Calculated properties

We ran HSE06 on r²SCAN geometries on a Zn atom (bonded to 4 O; to 3 O without the defect; 2.83 Å from the defect) at an O vacancy (charge +2; the missing O was bonded to 1 In, 1 Ga and 1 Zn; nearest metals Ga at 2.1 Å, In at 2.4 Å, Zn at 2.4 Å, Zn at 2.8 Å and In at 3.2 Å) in low-density a-InGaZnO4 (ρ = 5.24 g/cm³) (remark: such values missed their lab check; a learned potential made the glass) and found that its quadrupole coupling C_Q of ⁶⁷Zn is -34.8 MHz.